Relaxed structures from a DFT study of the reaction C4H9S* → C4H9* + S* at a full inhibitor layer of butanethiol (bound by BuSH → C4H9S* + ½ H2; 6.5 per nm²) on bare NiAl(110)

They can include metastable forms and reference structures, such as a clean host or a free molecule. Learned potentials proposed many of the starting structures, and made any amorphous part.

A slab (Al32C24H54Ni32S6), relaxed in r2SCAN+rVV10 with the first 32 atoms held:
148
Lattice="11.4299 0 0 -5.7149 8.0822 0 0 0 30" pbc="T T F"
Al 1.429 0 6
Al 4.286 0 6
Al 7.144 0 6
Al 10.001 0 6
Ni 0 2.021 6
Ni 2.857 2.021 6
Ni 5.715 2.021 6
Ni 8.572 2.021 6
Al -1.429 4.041 6
Al 1.429 4.041 6
Al 4.286 4.041 6
Al 7.144 4.041 6
Ni -2.857 6.062 6
Ni 0 6.062 6
Ni 2.857 6.062 6
Ni 5.715 6.062 6
Ni 0 0 8.021
Ni 2.857 0 8.021
Ni 5.715 0 8.021
Ni 8.572 0 8.021
Al -1.429 2.021 8.021
Al 1.429 2.021 8.021
Al 4.286 2.021 8.021
Al 7.144 2.021 8.021
Ni -2.857 4.041 8.021
Ni 0 4.041 8.021
Ni 2.858 4.041 8.021
Ni 5.715 4.041 8.021
Al -4.286 6.062 8.021
Al -1.429 6.062 8.021
Al 1.429 6.062 8.021
Al 4.286 6.062 8.021
Al 1.437 0.031 10.039
Al 7.148 0.022 9.973
Al 9.974 0.054 10.011
Al 1.452 4.024 10.033
Al -1.42 4.072 10.039
Al 4.291 4.063 9.973
Al 7.117 4.095 10.012
Al -1.405 8.066 10.033
Ni 0 2.047 10.094
Ni 2.916 2.012 10.112
Ni 5.708 2.024 10.082
Ni 8.532 2.069 10.056
Ni -2.857 6.089 10.095
Ni 0.057 6.054 10.114
Ni 2.849 6.065 10.082
Ni 5.676 6.109 10.056
Ni 8.484 0.002 11.959
Ni 11.373 0.049 11.967
Al 9.93 2.083 12.042
Ni 2.961 3.946 11.957
Ni 0.06 4.015 12.007
Ni 5.625 4.045 11.959
Ni 8.516 4.09 11.967
Al 7.073 6.124 12.042
Ni 0.105 7.988 11.958
Ni -2.797 8.056 12.008
Al 4.374 1.942 12.141
Al 1.443 2.005 12.101
Al 7.152 2.172 12.064
Al -1.413 6.046 12.102
Al 1.517 5.983 12.141
Al 4.295 6.213 12.063
S 7.176 0.473 13.722
S 4.317 4.515 13.723
S -0.033 1.217 13.876
S -2.889 5.259 13.876
S 3.332 0.967 14.013
S 0.475 5.008 14.013
H -1.777 3.371 14.829
H 2.049 3.354 14.833
H -4.64 7.409 14.829
H -0.813 7.392 14.834
H 5.695 2.991 14.955
H 2.833 7.029 14.957
C -2.573 4.018 15.206
C -5.434 8.059 15.206
H 7.948 3.418 15.299
C 4.928 3.7 15.274
C 1.235 3.921 15.288
H 5.085 7.46 15.3
C 2.068 7.74 15.274
C -1.625 7.962 15.289
H 0.443 3.214 15.534
H -2.42 7.258 15.537
H 4.069 3.132 15.63
H 1.208 7.175 15.632
H 9.177 1.137 15.99
H 6.32 5.18 15.991
C 8.298 0.593 16.349
H 5.425 1.223 16.299
H 1.567 1.271 16.302
C 5.441 4.635 16.35
H -1.289 5.314 16.303
H 2.565 5.267 16.301
C 4.535 0.633 16.527
C 0.679 0.664 16.497
C -2.177 4.706 16.497
C 1.676 4.674 16.527
H 7.54 1.345 16.59
H 4.681 5.385 16.591
H 3.759 1.347 16.823
H -0.11 1.357 16.804
H -2.967 5.398 16.804
H 0.898 5.386 16.823
H -1.14 3.011 17.281
H 6.531 3.069 17.327
H -3.998 7.051 17.282
H 3.673 7.11 17.328
H 2.709 3.009 17.416
H -0.151 7.049 17.417
C -1.894 3.726 17.625
C 5.773 3.812 17.597
C -4.752 7.767 17.625
C 2.915 7.853 17.597
C 1.959 3.751 17.708
C -0.899 7.792 17.708
H 8.639 3.138 17.83
H 5.78 7.179 17.832
H 1.057 3.182 17.948
H 4.887 3.236 17.88
H -1.803 7.225 17.949
H 2.029 7.278 17.881
H 10.018 1.125 18.58
H 7.16 5.166 18.581
H 2.355 0.928 18.726
H 6.205 1.024 18.731
H -0.5 4.966 18.73
H 3.347 5.065 18.731
C 9.114 0.56 18.804
C 6.256 4.6 18.805
C 1.445 0.352 18.905
C 5.298 0.456 18.945
C -1.412 4.392 18.906
C 2.44 4.497 18.944
H 8.36 1.271 19.15
H 5.502 5.31 19.151
H 0.696 1.041 19.304
H 4.545 1.166 19.299
H -2.161 5.082 19.303
H 1.687 5.207 19.297
H 6.482 3.927 19.636
H 3.624 7.969 19.636
H -1.198 3.652 19.681
H -4.051 7.696 19.68
H 2.659 3.81 19.765
H -0.197 7.851 19.765
